1. Ru(0001), with a quarter layer of O in hcp hollows (2×2), reaction Ru(EtCp)2 → C14H17Ru* + H* (by C-H scission, on the surface's metal atoms; Ru(EtCp)2 = bis(ethylcyclopentadienyl)ruthenium) at a full inhibitor layer of (dimethylamino)trimethylsilane (bound by SiMe3(NMe2) → SiC3H9* + C2H6N*; 1.1 per nm²), less one molecule per cell,, 1.76 nm² cell: r2SCAN+rVV10 Bader net atomic charge of the reacting Ru at the saddle point 0.14 e, Bader net atomic charge of the reacting C at the saddle point -0.28 e, Bader net atomic charge of the reacting H at the saddle point -0.04 e